Computed values

Fe2AlO2(BO3) [Pbam] by DFT-HSE06 → calculated least direct gap 2.88 eV
Li2MnVF6 [R3] by DFT-HSE06 → calculated least direct gap 3.87 eV
manganese indium tin bromide (MnIn2SnBr6) [P21/c] by r2SCAN+U+rVV10 → calculated least direct gap 2.53 eV, calculated band gap with spin-orbit coupling 2.36 eV
strontium aluminum phosphide (Sr3Al2P4) [C2/c] by DFT-HSE06 → calculated least direct gap 1.97 eV, calculated band gap with spin-orbit coupling 1.97 eV
Ca2Ti6O11N2 [Cm] by DFT-HSE06 → calculated least direct gap 3.48 eV, calculated band gap with spin-orbit coupling 3.37 eV
strontium hafnium sulfide (SrHfS3) [Pmc21] by DFT-HSE06 → calculated least direct gap 1.72 eV, calculated band gap with spin-orbit coupling 1.59 eV, calculated least direct gap with spin-orbit coupling 1.59 eV
CeOsP2 [R-3m] by DFT-HSE06 → calculated least direct gap 1.01 eV, calculated band gap with spin-orbit coupling 0.35 eV, calculated least direct gap with spin-orbit coupling 0.90 eV
Rb2MnSbF6 [I4/mmm] by DFT-HSE06 → calculated least direct gap 2.26 eV, calculated band gap with spin-orbit coupling 2.15 eV
DyPdBi [F-43m] by DFT-HSE06 (remark: 4f levels left out) → calculated least direct gap 0.24 eV
In2S5 [Cc] by DFT-HSE06 → calculated least direct gap 1.94 eV, calculated band gap with spin-orbit coupling 1.94 eV
sodium yttrium plutonium sulfide (Na2YPuS4) [P2/m] by DFT-HSE06 → calculated least direct gap 2.05 eV
thallium cobalt fluoride (TlCoF4) [C2/c] by r2SCAN+U → calculated least direct gap 1.88 eV, calculated band gap with spin-orbit coupling 1.80 eV
silver cadmium plutonium oxide (Ag3Cd2PuO6) [C2/m] by DFT-HSE06 → calculated least direct gap 2.09 eV
AlGeSe3 [P-31m] by DFT-HSE06 → calculated least direct gap 2.52 eV, calculated band gap with spin-orbit coupling 2.08 eV
Tl2PuO2F4 [C2/m] by DFT-r2SCAN → calculated least direct gap 1.69 eV, calculated band gap with spin-orbit coupling 1.57 eV
Ba3NSe [C2/c] by DFT-HSE06 → calculated least direct gap 0.13 eV, calculated band gap with spin-orbit coupling 0.10 eV, calculated least direct gap with spin-orbit coupling 0.12 eV
LaInTeO6 [P-31c] by GW (G₀W₀@r2SCAN) → calculated least direct gap 5.45 eV, quasiparticle weight at valence top 0.77, quasiparticle weight at conduction bottom 0.83, calculated band gap with spin-orbit coupling 5.40 eV, calculated least direct gap with spin-orbit coupling 5.44 eV
RbPbSbBr6 [P312] by r2SCAN+rVV10 → calculated least direct gap 2.94 eV, calculated band gap with spin-orbit coupling 2.62 eV
NaLi2Rh3O6 [C2/m] by DFT-r2SCAN → calculated least direct gap 1.77 eV
AgSbSe2 [C2/c] by DFT-HSE06 → calculated least direct gap 1.56 eV, calculated band gap with spin-orbit coupling 1.29 eV, calculated least direct gap with spin-orbit coupling 1.51 eV [experimental value: AgSbSe2 (Fm-3m): band gap = 0.58 eV (298 K)]
C10H8N4O2 [P-1] by DFT-HSE06 → calculated least direct gap 2.92 eV, calculated band gap with spin-orbit coupling 2.92 eV
C23H14Br2O [P-1] by DFT-HSE06 → calculated least direct gap 3.29 eV, calculated band gap with spin-orbit coupling 3.29 eV
Na3Sr3BiSb2 [P-62m] by r2SCAN+rVV10 → calculated least direct gap 1.20 eV, calculated band gap with spin-orbit coupling 0.92 eV
silver magnesium indium selenide (AgMgInSe3) [Cm] by DFT-HSE06 → calculated least direct gap 1.25 eV, calculated band gap with spin-orbit coupling 1.21 eV
Cs3Pm2BiSe6 [C2/m] by DFT-HSE06 (remark: 4f levels left out) → calculated least direct gap 3.25 eV
K2GePoO6 [R3] by DFT-HSE06 → calculated least direct gap 3.03 eV, calculated band gap with spin-orbit coupling 2.94 eV, calculated least direct gap with spin-orbit coupling 3.05 eV
sodium nickel bromide (Na2NiBr4) [Cmmm] by DFT-HSE06 → calculated least direct gap 3.78 eV
PmBiO4 [C2/c] by DFT-HSE06 (remark: 4f levels left out) → calculated least direct gap 2.36 eV, calculated band gap with spin-orbit coupling 2.30 eV, calculated least direct gap with spin-orbit coupling 2.38 eV
sodium thulium bismuth telluride (Na3Tm2BiTe6) [C2/m] by DFT-HSE06 (remark: 4f levels left out) → calculated least direct gap 2.77 eV
lithium magnesium scandium fluoride (LiMgScF6) [P42nm] by DFT-r2SCAN → calculated least direct gap 7.32 eV
chromium rhodium tin oxide (CrRhSnO6) [P42nm] by DFT-HSE06 → calculated least direct gap 0.18 eV
chromium fluoride (CrF5) [Pnma] by DFT-HSE06 → calculated least direct gap 3.10 eV